- polar Pca2_1 ZrO$_2$(001) slab between the (110) faces of two molybdenum electrodes shorted together, 8 cation planes thick, bcc Mo strained to fit the film, abrupt single-domain model, polarization counted from cubic fluorite, with 1 O added for each outermost cation at its top interface: PBEsol on r²SCAN+rVV10 geometries (remark: not checked against measurements; an energy is sensitive to the k-mesh) energy difference between polarization states (up minus down) -0.30 J/m²
- Si (Fd$\bar{3}$m, cubic), W_Si at the 90° Shockley partial, Burgers vector 1/6⟨112⟩, line along ⟨110⟩, glide plane (111), core structure: glide set, with the single-period reconstruction, one defect per 15.4 Å of line: r2SCAN meta-GGA nearest-neighbor distance of W at the dislocation core, charge state 0 2.31 Å, Löwdin charge on W at the dislocation core in charge state 0 0.31 e, distance of the lowest-energy site from the dislocation core centre, charge state 0 1.6 Å, ΔV/V (Voronoi) of its most favorable site in the clean core (q = 0) 1.1 %
- amorphous InGaZnO_x (In/Ga/Zn molar ratio 2/1/1), Ga atom (bonded to 4 O; 3.57 Å from the defect) at an O vacancy (charge +2; the missing O was bonded to 3 In and 1 Zn; nearest metals In at 2.2 Å, In at 2.4 Å, In at 2.4 Å, Zn at 2.9 Å and Ga at 3.5 Å): HSE06 on r²SCAN geometries (remark: such values missed their lab check; a learned potential made the glass; includes a lasting rearrangement of the glass) C_Q(⁷¹Ga) 19.7 MHz
- wurtzite GaN with 16.7% Zn and 16.7% Ti on the cation sublattice, (0001) film at 0% biaxial strain, one quasi-random Ga32Zn8Ti8N48 cell, lowest unconstrained path found for polarization reversal in 48 formula units: r²SCAN+rVV10 transition-state cell volume normalised by the number of cation sites 23.48 Å3, lattice parameter ratio c/a of the transition-state structure 1.640, calculated VBM–CBM gap (at the transition state) 1.3 eV
- bare hexagonal La2O3(0001), F atom (bonded to 3 La of the surface; F-surface La 2.36 to 2.98 Å) of reacted XeF2 (split into Xe (on La) and 2 × F (on La)), coverage 0.83 per nm²: PBEsol ΔSCF on r²SCAN+rVV10 geometries (remark: not checked against measurements; other products may be lower; a little less sure, as it converged slowly) F 1s core-level shift (CLS) from the line of F bound to Xe in gas-phase XeF$_2$ -3.22 eV
- Sb at the Cu(111)/TiN(111) coincidence interface with Ti-terminated TiN, one solute atom per 0.66 nm², matched at 4:3 surface cells, rotated by 30°, TiN strained by -2.4% and -2.4%: r2SCAN meta-GGA (remark: this method missed its lab check; an idealized interface, with no sites tried inside the TiN; the conductor would break within itself first) Δ(2γ_int) per solute atom in the Rice-Wang model, solute on the Cu fracture surface (negative = embrittling) -1.42 eV, work of separation with solute minus that without, per area (solute on the Cu side of the fracture) -0.34 J/m²
- NH-precovered Ir(111) (7.8 NH per nm²) with adsorbed (CH$_3$)$_3$CNH$_2$, 1.03 nm² cell: rev-vdW-DF2 (remark: the layer has a lower arrangement that the search missed) d$_{max}$(C-C) within the adsorbate 1.54 Å, intramolecular C–N bond length of the adsorbed species 1.49 Å
- ordered Ga$_{0.25}$Al$_{0.75}$P (P$\bar{4}$3m, cubic), Ir on the Ga site, an ordered alloy: r2SCAN meta-GGA (remark: this charge state isn't settled) Bader charge on Ir for defect charge state q = 0 -0.13 e